Calculated properties

crystal, space group, system, expt., theory, remark, result
anti-Ruddlesden-Popper Sr₄Sb₂O(100) surface, -, 4.9 Å film, -, PBE+D4, doubtful: it includes the strain energy of another functional's geometry, surface energy per unit area 0.7 J/m^2
PtV₆Si, "Pm3̄, no. 200", "Va_Si (q = 0), 32-atom cell, from the pure elements", -, PET-OMat-S+D3(BJ) (machine-learned potential), -, E_form 5.2 eV
Li2GeO3, Cmc21, "(100) surface, 14.4 Å film", -, PBE+D3, -, E_vac − E_VBM 6.3 eV
SnSi₂Ge₃(100) surface, "I4̄m2, no. 119", "6.1 Å film, hydrogen-capped", -, HSEsol, -, EA 3.3 eV
NiFeMn, "P3m1, no. 156", -, -, r2SCAN, "doubtful: the cells may be in different spin or electronic states, so their differences needn't come from the stated change", density of electronic states g(E) within roughly 0.4 eV on either side of the Fermi level 1.310 states/eV per atom
V₃W₂NbC₃, "R3, no. 146", -, -, vdW-DF-cx, -, average volume per atom 12 Å3/atom
hcp Mn(0001) surface, "P6₃/mmc, no. 194", 12.0 Å film, -, MEAM (force field), -, surface energy per unit area 1.3 J/m^2
SnCuAgNi₄Sb, "I4̄m2, no. 119", -, -, PBEsol, doubtful: the cell and its end members may not have kept one structure, ΔH_mix relative to Ni₄AgCuSn₂ (P4/mmm) and Ni₄AgCuSb₂ (P4/mmm) -7.233 meV/atom
W₂NbSi₆(001) surface, "Fmmm, no. 69", 6.8 Å film, -, PBEsol, -, average nearest-neighbour interatomic distance 2.554 Å; distance between the top and bottom atomic planes of the slab 4.711 Å; minimum nearest-neighbour distance 2.502 Å
HfGeSi4N8, Pm, -, -, HSE06@PBE, -, theoretical band gap E_g 4.2 eV
Ti₂SrBaO₆, "P4mm, no. 99", -, "Ba0.5Sr0.5TiO3 (alloy, Pm-3m): optical gap 3.2 eV (film, spin-coated at 8000 rpm on Si(100), annealed 850 C, reflectance Tauc plot)", HSEsol, -, theoretical maximum bandgap in the neighbourhood of the Fermi energy 3.259 eV; theoretical HOMO-LUMO energy gap ΔE_HL 3.259 eV
AlZnScO₄(112̄0) surface, "R3m, no. 160", 8.0 Å film, -, LDA, -, surface energy per unit area 1.4 J/m^2
Ge₃C₂, "Cm, no. 8", -, -, r2SCAN, -, theoretical band gap E_g 0.0 eV
Zn₃MgSSeTe₂, "Pm, no. 6", -, -, AM05, -, directional harmonic mean hole mass ⟨1/m_h*⟩⁻¹ 0.323 mₑ; ΔH_mix relative to Mg₄SSeTe₂ (Pm) and Zn₄SSeTe₂ (Pm) 15.85 meV/atom
Bi₂Sb₄Te₉, "C2/m, no. 12", -, -, PBE+D3(BJ), -, lattice parameter along the a axis 20.16 Å; lattice parameter b 4.309 Å; lattice constant c 14.11 Å; mass density 7.061 g/cm^3; average nearest-neighbour interatomic distance 3.041 Å; lattice parameter β (conventional cell) 128.0 degrees
Ta₂LiKO₆, "Pmm2, no. 25", -, -, PBEsol, -, average volume per atom 13 Å3/atom
NaCl-type YbTe(001) surface, -, 15.6 Å film, -, HSE03, 4f levels left out, EA 3.0 eV
ordered Ga₀.₇₅Al₀.₂₅N, "P3m1, no. 156", "Pb_Al, under +3% of biaxial strain in the (0001) plane, 1 in 4", -, PBEsol, -, lattice parameter along the a axis 3.260 Å; lattice constant c 10.35 Å; average nearest-neighbor distance at the 4-coordinate dopant site 2.229 Å; volume change per atom 2.198 %
NiCu₃(111) surface, "Pm3̄m, no. 221", 8.2 Å film, -, EAM (force field), -, surface energy per unit area 2.2 J/m^2
PbI₂, -, sheet, -, PBE, -, E_vac − E_VBM 6.3 eV
Sc3InN4, Pm-3m, "neutral In-on-Sc antisite, 32-atom cell, from the pure elements", -, PBE, doubtful: it includes the strain energy of another functional's geometry, E_form 4.9 eV
epsilon-In₂S₃, -, "O_S, 1 in 18", -, PBE, -, lattice parameter along the a axis 6.607 Å; lattice constant c 17.72 Å; average nearest-neighbor distance at the 4-coordinate dopant site 2.380 Å; volume change per atom -2.557 %
ScInO3, R-3, -, -, r²SCAN+rVV10, -, K_0 187 GPa
TiTaNbAl9, Fmm2, "In substituting for Al (next to 8 Al, 2 Ta and 2 Ti), 11.1% In", -, r2SCAN, -, density of electronic states g(E) within roughly 0.4 eV on either side of the Fermi level 0.255 states/eV per atom
Na₆AsPS₄Se₄, "P1, no. 1", -, -, PET-OMAD-S (machine-learned potential), -, G_Hill 9.13 GPa; aggregate Young's modulus Y (VRH) 24.26 GPa; highest phonon frequency at q = 0 for the cell used in the calculation 525.0 cm⁻¹; ΔH_mix relative to Na₃PS₂Se₂ (P21) and Na₃AsS₂Se₂ (P21) -0.203 meV/atom
NbTiO₄, "Imm2, no. 44", -, -, PBEsol, -, average volume per atom 18 Å3/atom
willemite-II Si₃N₄, -, "Va_N (q = 0), 28-atom cell", -, PBE, -, net magnetic moment of the simulation cell (spin only) 1 μB; largest atomic spin magnetic moment 0.264 μB
WMo, Cmmm, "(100) surface, 6.3 Å film", -, PBE, -, surface energy per unit area 3.6 J/m^2
SbGaSe₂Te, "Cm, no. 8", "sheet, 1 layer", -, LDA, -, theoretical band gap E_g 0.4 eV
TlMo₃Te₃, "P6₃/m, no. 176", "In_Tl, 1 in 4", -, PET-MAD-S 1.6 (machine-learned potential), -, substitution energy 0.4 eV
WMoO4, -, sheet, -, revPBE, -, EA 5.3 eV
In3GaTe4, P3m1, "Cd substituting for In (site 2 of 3), 1 in 12", -, PBEsol+D3(BJ), doubtful, net magnetic moment of the simulation cell (spin only) 0.380 μB; largest atomic spin magnetic moment 0.012 μB